Simulation summary

* zinc-blende indium phosphide, (V_In–S_P) defect complex, charge -2, atom: S with 3 In at 2.55 Å, part of the defect: PBEsol ΔSCF on r2SCAN geometries (remark: such values missed their lab check, which had only other elements; one k-point can split like atoms by about 0.3 eV) S 2p BE shift referenced to the sulfur-on-phosphorus defect with charge +1 -1.16 eV
* MoO2Cl2 adsorbed on hydroxylated m-ZrO2(001), 7.5 bridging OH nm⁻², intact molecule, surface coverage 0.93 nm^-2: rev-vdW-DF2//r2SCAN+rVV10 (remark: not checked against measurements; partly dissociated, with a bond stretched by over 18%; distant slab atoms move, so it may depend on the cell's size) E_ad (negative values indicate attraction to the surface) -1.65 eV
* 3C-silicon carbide (F-43m), Zn_Si, total magnetic moment 2 μB for q = 0 and 1 μB for q = -1: r2SCAN meta-GGA (remark: this method missed its lab check) acceptor ionization energy (-1/0) 0.56 eV, (-1/0) acceptor level below the conduction band 1.17 eV
* acid dissociation [Hf(C2O4)2(H2O)4] ⇌ [Hf(C2O4)2(OH)(H2O)2]⁻ + H2O + H⁺ in aqueous solution, ligand, in any protonation state: oxalate: r2SCAN-D4/SMD//B3LYP-D4 with no outer waters and a literature proton hydration energy (remark: the same calculation in ωB97M-V/SMD missed its lab check; the method's mean absolute error on like measurements is 4.0 log units) ionisation constant pKa at 25 °C -1.7
* one strontium atom on free-standing monolayer 1H-MoSe2 with one molybdenum vacancy, adsorption site, 80-atom periodic sheet: HSE06+rVV10 on r2SCAN+rVV10 geometries E_HOMO vs. vacuum level on the side with the atom -4.56 eV, E_LUMO − E_vac (atom side) -3.77 eV
* silicon (100) surface in the 2×1 reconstruction with one fluorine atom bonded to each dimer atom, C atom (bonded to 3 H and C; one of 3 alike) of intact adsorbed AlEt3, areal coverage of 0.85 per square nanometer: PBEsol ΔSCF on r2SCAN+rVV10 geometries (remark: its lab check passed, but had no case like this; at best metastable, as a reacted form is lower) C 1s core ionization energy (relative to the vacuum level of the surface with no adsorbate, calibrated using one experimental peak) 289.39 eV
* zinc blende AlN co-doped with 2.08% Li and 4.17% Ti on the cation sites, zero external stress, random alloy modelled by one Al45Ti2LiN48 SQS: HSE06 on r2SCAN+rVV10 geometries (remark: not checked against measurements) energy relative to the wurtzite phase 63.5 meV per formula unit
* reaction Ni(Me-amd)2* + H* → Ni(Me-amd)* + HMe-amd* on Ni/Si-terminated NiSi(010) (axes b < a < c), HMe-amd: N,N'-dimethylacetamidine, Me-amd: N,N'-dimethylacetamidinate: optB88-vdW//rev-vdW-DF2 (remark: the same calculation in rev-vdW-DF2 missed its lab check; the surface itself rearranges; only an estimate, as no saddle converged) activation barrier from reactants adsorbed at infinite separation 0.90 eV
* tetragonal Al4Ca (I4/mmm), (V_Ca–N_i) defect complex: LAK + defect scattering theory (remark: not checked against measurements; probably only metastable against splitting into two defects) isotropic average of the dilute-limit defect resistivity per at.% 43.1 μΩ cm per at.%
* the reaction Al(CH3CH(CH2)CH3)I* → AlI* + CH3CH(CH2)CH3* on Al/Cu-terminated η2-CuAl(001) (axes b < c < a): harmonic transition-state theory on rev-vdW-DF2 (remark: this method missed its lab check on barriers) log10(k_1/s⁻¹), forward step, T = 200 °C 6.1, log10(k_1/s⁻¹), forward step, T = 300 °C 7.2, log10(k_1/s⁻¹), forward step, T = 400 °C 8.0, log10 of the site-normalized backward rate constant in s⁻¹ at unit coverages, 300 °C 5.7
* pristine (100) face of MgO, ordered monolayer of the thiol C8H18S (R-SH → RS* + H*, R = octyl, H* on a surface anion), packing density 4.55 molecules/nm², 2 per supercell: optB88-vdW on rev-vdW-DF2 geometries (remark: this kind of calculation missed its lab check; such changes were mostly too negative; protons moved, so the layer isn't quite the equation's product) work function shift relative to the uncoated surface, from the vacuum potential step in the absence of band bending 0.70 eV
* reaction Ni(Me-amd)2* → Ni(CH3NC(CH3)NCH2)(Me-amd)* + H* on Al/Ni-terminated NiAl(110) precovered with 12.2 Al per nm², 1.64 nm² cell, Me-amd: N,N'-dimethylacetamidinate: harmonic transition-state theory on rev-vdW-DF2 (remark: this method missed its lab check on clean surfaces' barriers; the surface itself rearranges; may be too fast, as any rise to the separated fragments isn't counted) log10 of the reaction probability per gas-surface collision at 300 °C 0.0